Simulation summary

gas-phase dissociation MnCp(CO)(N2) → MnCp(CO) + N2 | B2GP-PLYP-D3(BJ)//ωB97X-D3(BJ) (remark: not checked against measurements; a ground state's spin is unsure; spin-contaminated) | bond dissociation energy at 0 K 0.45 eV
wurtzite AlN in P63mc, Be on Al's site next to S on N's site, charge 0 | DFT (r2SCAN) | Bader charge of N (mean over 3 atoms 2.2 Å from the defect's centre) -2.39 e | Bader charge of Al (mean over 3 atoms 2.8 Å from the defect's centre) 2.37 e | Bader charge of Al (one atom 2.9 Å from the defect's centre) 2.40 e | Bader charge of N (one atom 3.0 Å from the defect's centre) -2.39 e | Bader charge of Al (mean over 2 atoms 3.1 Å from the defect's centre) 2.40 e | Bader charge of Al (mean over 2 atoms 3.5 Å from the defect's centre) 2.40 e